Computed values

Task: estimate the DFT (LDA) result for orthorhombic Al3B5N8 [Pmm2] (0.5 GPa).
Answer: computed band gap 3.5 eV

Task: estimate the PBE+D3(BJ) result for hexagonal GaAlBN3 [P6_3mc].
Answer: computed band gap 1.6 eV

Q: What does DFT-PBEsol give for tetragonal TaVS5 [I4mm] (8 GPa)?
A: The computed band gap is 0.0 eV.

Task: estimate the DFT-r2SCAN result for rhombohedral La2FeScO6 [R-3].
Answer: computed band gap 1.3 eV